{"compound": "a 4-atom Pd cluster on α-cristobalite SiO2(101) with 4.9 single silanols per nm²", "system": "lowest form found, unreacted with the surface", "method": "DFT (PBEsol)", "remark": "the same calculation in r2SCAN+rVV10 missed its lab check; may include a change of the surface itself", "per-atom dissociation energy of the supported cluster into isolated adatoms [eV]": 0.66, "energy per atom relative to the bulk metal [eV]": 2.18, "cohesive energy per atom of the adsorbed cluster, including its bonding to the surface, vs. free atoms (positive = bound) [eV]": 2.26, "energy cost of dividing into two surface-bound clusters with 2 and 2 atoms [eV]": 1.89}
{"compound": "AlF-covered Ir(111)", "system": "in-plane cell area 1.03 nm²", "method": "optB88-vdW//rev-vdW-DF2", "remark": "not checked against measurements", "coverage-averaged adsorption energy at 14.5/nm², per adsorbate, negative when stable [eV]": -2.99, "coverage-averaged adsorption energy at 15.5/nm², per adsorbate, negative when stable [eV]": -2.81}
{"compound": "Sc-substituted polar orthorhombic HfO2 with Sc on 6.25% of cation sites, having compensating vacancies on 1.56% and uncompensated vacancies on 1.56% of its O sites", "system": "stress-free, one Hf30Sc2O62 SQS, monodomain, 1 = long axis, 3 = polarization direction with fluorite as the nonpolar reference", "method": "r2SCAN meta-GGA", "remark": "not checked against measurements", "piezoelectric coefficient d33 [pm/V]": -1.7, "piezoelectric coefficient d31 [pm/V]": -2.9, "piezoelectric coefficient d32 [pm/V]": -1.6, "piezoelectric coefficient d15 [pm/V]": -2.8, "piezoelectric coefficient d24 [pm/V]": 7.1, "clamped-film piezoelectric coefficient d33,f along c [pm/V]": -3.08}
{"compound": "amorphous In-Zn oxide (In:Zn = 1:1)", "system": "Zn atom (bonded to 4 O; 3.98 Å from the defect) at an O vacancy (charge 0; the missing O was bonded to 2 In and 2 Zn; nearest metals Zn at 1.6 Å, In at 2.0 Å, Zn at 2.1 Å, In at 2.3 Å and Zn at 3.4 Å)", "method": "r2SCAN meta-GGA", "remark": "such values missed their lab check; a learned potential made the glass; it may ionize in a larger cell", "nuclear quadrupole coupling constant C_Q of ⁶⁷Zn [MHz]": -24.1, "EFG asymmetry parameter η": 0.76}
{"compound": "reaction 1/2 [CoCl2]2(g) + 5/3 SiH3CH3(g) → CoSi(s) + 2/3 SiCl3CH3(g) + 5/2 H2(g) + CH3(g)", "method": "optB88-vdW//rev-vdW-DF2", "remark": "this method missed its lab check, putting depositions too far uphill", "ΔE_rxn (electronic) [eV]": -1.32, "Gibbs free energy change at 200 °C for gaseous reactants and products each at 1 bar [eV]": -2.34, "Gibbs free energy change at 300 °C for gaseous reactants and products each at 1 bar [eV]": -2.52, "Gibbs free energy change at 400 °C for gaseous reactants and products each at 1 bar [eV]": -2.70}
{"compound": "4H-SiC (P63mc) with Ge on 6.25% of the C sites (3.0×10²¹ cm⁻³)", "system": "periodic array of neutral dopants, site beside 4 Si (hexagonal), at the undoped r2SCAN lattice, site symmetry 3m, no spin-orbit coupling", "method": "LAK on r²SCAN geometries", "remark": "not checked against measurements; another form is close in energy, and other methods may prefer it; the conduction band edge is ill-defined", "doping-induced energy shift of the bottom level of the split CB edge manifold [eV]": -0.610, "spectral weight of the lowest level of the split conduction band edge [%]": 21, "energy shift on doping of the second-lowest component of the split conduction band minimum [eV]": -0.182, "Bloch spectral weight of the next-to-lowest level of the split CB edge [%]": 9, "doping-induced shift of the third-lowest sublevel of the split conduction band edge [eV]": 0.127, "spectral weight of the third-lowest level into which the conduction band edge splits [%]": 62}
{"compound": "Si0.5Ge0.5(100), with OH on each dimer's Si and H on its Ge, on alternate sides of the row", "system": "O atom (in CO2; bonded to C, and to Si of the surface) of reacted CO2 (inserted into a surface Ge-Si bond), coverage 0.82 per nm²", "method": "HSE06 ΔSCF on r²SCAN+rVV10 geometries", "remark": "not checked against measurements; one random arrangement of the alloy; other products may be lower", "ΔBE(O 1s) vs. O bonded to C in CO2(g) [eV]": -4.82}
{"compound": "gaseous SiH3(OPh)", "method": "PBE0-D3(BJ)", "interatomic distance between the central silicon atom and the hydrogen atom of the ligand [Å]": 1.485, "interatomic distance between the central silicon atom and the oxygen atom of the ligand [Å]": 1.654, "central Si atomic charge from intrinsic atomic orbitals [e]": 0.89, "q_Bader(Si), central atom [e]": 2.86}
{"compound": "gas-phase dissociation BMe(OEt) → B(OEt) + CH3", "method": "PBE0-D3(BJ)//ωB97X-D3(BJ)", "remark": "not checked against measurements", "ΔE_diss(0 K) [eV]": 2.61}
{"compound": "OH-terminated 4H-SiC(0001) (one OH per surface Si atom)", "system": "reaction O-H* + Hf(NMe2)4 → O-Hf(NMe2)3* + HNMe2 (with further changes of bonds; Hf(NMe2)4 = tetrakis(dimethylamido)hafnium), A = 0.98 nm², P = 10 Pa", "method": "transition-state theory on optB88-vdW//r²SCAN+rVV10", "remark": "r2SCAN+rVV10 missed its lab check on sticking probabilities; no saddle was found; on the hexagonally stacked one of this polytype's two terraces", "base-10 logarithm of the reactive sticking coefficient, 250 °C": 0.0}
{"compound": "bixbyite indium oxide", "space_group": "No. 206", "system": "In-site Ga (Ga_In), 1 × 10²⁰ cm⁻³ neutral defects on S6 indium sites", "method": "HSE06 (partly with r²SCAN force constants) + T-matrix and Boltzmann transport", "remark": "the same calculation in r2SCAN missed its lab check", "mean inverse phonon lifetime at 0.5 THz from the defect mass difference alone [ns⁻¹]": 0.0022, "mean inverse phonon lifetime at 1 THz from the defect mass difference alone [ns⁻¹]": 0.035, "mean inverse phonon lifetime at 1.5 THz from the defect mass difference alone [ns⁻¹]": 0.18, "mean inverse phonon lifetime at 2 THz from the defect mass difference alone [ns⁻¹]": 0.62, "mean inverse phonon lifetime at 3 THz from the defect mass difference alone [ns⁻¹]": 6.8, "mean inverse phonon lifetime at 4 THz from the defect mass difference alone [ns⁻¹]": 17}
{"compound": "beta-silicon nitride", "system": "Si-on-N antisite (Si_N), charge 0, spin 1/2, on the N site with 3 Si at a mean 1.73 Å, about C3h symmetry, nucleus: Si with 3 N at 1.72 to 1.73 Å and 1 Si at 2.12 Å, 2.12 Å from the atom with the most spin, mean of 3 alike", "method": "r²SCAN on HSE06 geometries", "remark": "this charge is never the stable one; the isotropic part lacks core polarization", "²⁹Si isotropic hyperfine coupling constant [MHz]": 36.1, "²⁹Si dipolar hyperfine coupling T (A∥ = a_iso + 2T) [MHz]": 2.21}
{"compound": "amorphous oxide of Ga and Zn in the atomic ratio 1:5", "system": "O atom (bonded to 4 Zn; 2.84 Å from the defect) at interstitial H (charge +1; as a hydroxyl; nearest metals Zn at 2.3 Å, Zn at 2.4 Å, Zn at 2.5 Å, Zn at 2.7 Å and Zn at 3.0 Å)", "method": "HSE06 on r²SCAN geometries", "remark": "such values missed their lab check; a learned potential made the glass", "C_Q (e²qQ/h) of ¹⁷O [MHz]": -2.52}
{"compound": "OH-terminated amorphous HfO2 (6.7 OH nm⁻²)", "system": "reaction O-H* + AlMe2(OiPr) → O-AlMe2* + iPrOH (AlMe2(OiPr) = isopropoxodimethylaluminium), A = 1.19 nm², P = 10 Pa", "method": "transition-state theory on HSE06-D3(BJ)//r²SCAN+rVV10", "remark": "r2SCAN+rVV10 missed its lab check on sticking probabilities; one patch of a glass that a learned potential made", "base-10 logarithm of the reactive sticking coefficient, 250 °C": 0.0}
{"compound": "ring-C5 adsorbed on Mo(110)", "system": "ring-C5: a ring of bare carbon atoms", "method": "r²SCAN+rVV10//rev-vdW-DF2", "remark": "the same calculation in rev-vdW-DF2 missed its lab check", "formation energy (reference species: CH4(g), H2(g)) [eV]": 7.72}
{"compound": "gaseous B(CF3)Cl2", "system": "name: dichloro(trifluoromethyl)borane", "method": "ωB97M-V without VV10//ωB97X-D3(BJ)", "magnitude of the dipole moment [D]": 1.62}